First-principles data

- ZnI adsorbed on Cu(111): r²SCAN+rVV10//rev-vdW-DF2 (remark: the same calculation in rev-vdW-DF2 missed its lab check; some starts fell apart, so it may be short-lived) formation energy with Zn(s), HI(g) and H2(g) as reference states -1.66 eV
- Tc + Rh system (two neutral atoms in free space), lowest electronic state identified: scalar-relativistic r²SCAN energy of the next electron configuration found above the lowest at 0.35 Å separation 0.26 eV, energy of the next electron configuration found above the lowest at 0.4 Å separation 0.34 eV, energy of the next electron configuration found above the lowest at 0.45 Å separation 0.06 eV, energy of the next electron configuration found above the lowest at 0.5 Å separation 0.18 eV, energy of the next electron configuration found above the lowest at 0.6 Å separation 0.19 eV, energy of the next electron configuration found above the lowest at 0.7 Å separation 0.11 eV
- gaseous GaF(OH), name: fluoro(hydroxo)gallium: ωB97M-V without VV10//ωB97X-D3(BJ) μ 3.48 D
- β-ZrF4(100) + 1 ZrF4 unit, reaction Zr(py)2* + 4 F* → ZrF4(py)2(g) (py = pyridine) at the added Zr atom (originally bonded to 6 F), 1.54 nm² surface cell: HSE06-D3(BJ)//r²SCAN+rVV10 (remark: not checked against measurements; a state may be metastable; crowded by its periodic images) ΔE_des of the etch product 2.71 eV